Within r2SCAN, La6 Sc1 Zn5 in Cmmm, No. 65 is found to have a Zn 3d PDOS per atom integrated over occupied states of 9.9 and a mean energy of the filled zinc 3d states measured from the Fermi level of -7.15 eV. Pt2Te3Se in C2/m was studied in r²SCAN+rVV10, where its Pt 5d PDOS per atom integrated over occupied states equals 8.7, its mean energy of the filled platinum 5d states measured from the Fermi level equals -4.33 eV, its Te 5s PDOS per atom integrated over occupied states equals 1.9, its mean energy of the filled tellurium 5s states measured from the Fermi level equals -12.08 eV, its Te 5p PDOS per atom integrated over occupied states equals 4.1 and its mean energy of the filled tellurium 5p states measured from the Fermi level equals -3.98 eV. Ag2 Cs3 F9 Pd1 in P-3m1, No. 164 was studied in r2SCAN, where its Cs 5p PDOS per atom integrated over occupied states equals 5.9, its band center ε_5p − E_VBM of occupied Cs states equals -6.66 eV, its Ag 4d PDOS per atom integrated over occupied states equals 9.7, its band center ε_4d − E_VBM of occupied Ag states equals -1.97 eV, its Pd 4d PDOS per atom integrated over occupied states equals 7.9 and its band center ε_4d − E_VBM of occupied Pd states equals -3.86 eV. La6 P1 Se5 in C2/m, No. 12 was studied in r²SCAN+rVV10, where its La 5d PDOS per atom integrated over occupied states equals 2.1, its La 4f PDOS per atom integrated over occupied states equals 0.2, its mean energy of the filled lanthanum 4f states measured from the Fermi level equals -2.38 eV, its P 3p PDOS per atom integrated over occupied states equals 3.7, its mean energy of the filled phosphorus 3p states measured from the Fermi level equals -2.86 eV and its Se 4p PDOS per atom integrated over occupied states equals 4.5. F5 Hf1 Li1 in C2/c, No. 15 was studied in r2SCAN, where its Hf 5d PDOS per atom integrated over occupied states equals 1.4, its band center ε_5d − E_VBM of occupied Hf states equals -2.39 eV, its F 2p PDOS per atom integrated over occupied states equals 5.6 and its band center ε_2p − E_VBM of occupied F states equals -1.38 eV. Within r²SCAN+rVV10, F1 La5 P4 in I4, No. 79 is found to have a F 2p PDOS per atom integrated over occupied states of 5.6 and a mean energy of the filled fluorine 2p states measured from the Fermi level of -7.34 eV. Within r2SCAN, HoGa3 in R-3m is found to have a Ho 5d PDOS per atom integrated over occupied states of 2.5, a mean energy of the filled holmium 5d states measured from the Fermi level of -2.75 eV, a Ga 4s PDOS per atom integrated over occupied states of 1.1, a mean energy of the filled gallium 4s states measured from the Fermi level of -6.23 eV, a Ga 4p PDOS per atom integrated over occupied states of 2.0 and a mean energy of the filled gallium 4p states measured from the Fermi level of -3.46 eV. KMoO3(IO3) in P21/c was studied in r2SCAN, where its O 2p PDOS per atom integrated over occupied states equals 4.8 and its band center ε_2p − E_VBM of occupied O states equals -2.01 eV. Within r²SCAN+U, KAg2NpCl8 in P-1 is found to have a K 3p PDOS per atom integrated over occupied states of 6.0, a band center ε_3p − E_VBM of occupied K states of -12.45 eV, an Ag 4d PDOS per atom integrated over occupied states of 9.7, a band center ε_4d − E_VBM of occupied Ag states of -2.59 eV, a Np 6d PDOS per atom integrated over occupied states of 2.1 and a Np 5f PDOS per atom integrated over occupied states of 3.8. Within r2SCAN, PtCuAu2 in P4/mmm is found to have a Pt 5d PDOS per atom integrated over occupied states of 9.2, a mean energy of the filled platinum 5d states measured from the Fermi level of -2.53 eV, a Cu 3d PDOS per atom integrated over occupied states of 9.8, a mean energy of the filled copper 3d states measured from the Fermi level of -2.07 eV, an Au 5d PDOS per atom integrated over occupied states of 9.7 and a mean energy of the filled gold 5d states measured from the Fermi level of -4.39 eV. Within r2SCAN, rhombohedral NdOF in R-3m is found to have a Nd 5d PDOS per atom integrated over occupied states of 1.1, a band center ε_5d − E_VBM of occupied Nd states of -2.33 eV, an O 2p PDOS per atom integrated over occupied states of 4.9, a band center ε_2p − E_VBM of occupied O states of -1.06 eV, a F 2p PDOS per atom integrated over occupied states of 5.6 and a band center ε_2p − E_VBM of occupied F states of -3.84 eV. Within r²SCAN+rVV10, Cu1 K2 Mn1 Se4 in Fddd, No. 70 is found to have a K 3p PDOS per atom integrated over occupied states of 6.0, a mean energy of the filled potassium 3p states measured from the Fermi level of -13.77 eV, a Cu 3d PDOS per atom integrated over occupied states of 9.6, a mean energy of the filled copper 3d states measured from the Fermi level of -2.49 eV, a Mn 3d PDOS per atom integrated over occupied states of 5.5 and a mean energy of the filled manganese 3d states measured from the Fermi level of -2.94 eV.